| Compound | Space group | System | Theory | Remark | ΔE_f [eV per atom] |
|---|---|---|---|---|---|
| CuAl8 | I4/mmm, No. 139 | - | PET-OMAD-S (machine-learned potential) | - | -0.01 |
| HfZr3N4 | C2/m, No. 12 | - | r2SCAN | - | -2.00 |
| CaPdO3 | P6322, No. 182 | - | r2SCAN | - | -1.64 |
| MnAuZn2 | I-4m2 | - | PBEsol | - | -0.05 |
| Bi2S2Te | R-3m, No. 166 | 2D form, 1L | rVV10 | - | -0.27 |
| Ba3Hf3As5P | Cm, No. 8 | - | r²SCAN+rVV10 | - | -1.30 |
| Au5Cu | Cmmm, No. 65 | - | PET-OMat-S (machine-learned potential) | - | -0.02 |
| Ca3Sc2HfAs6 | C2/m, No. 12 | - | optPBE-vdW | doubtful: it includes the strain energy of another functional's geometry | -1.20 |
| K2TeI2Br2 | Fmmm, No. 69 | - | SCAN | doubtful: it includes the strain energy of another functional's geometry | -1.27 |
| Sr2AlTe4 | P21/m, No. 11 | - | r2SCAN | - | -1.31 |
| Sn3Ge5C2 | Imm2, No. 44 | - | PBEsol | - | 0.54 |
| Zr6Fe7 | R-3m, No. 166 | - | r2SCAN | doubtful: it includes the strain energy of another functional's geometry | -0.05 |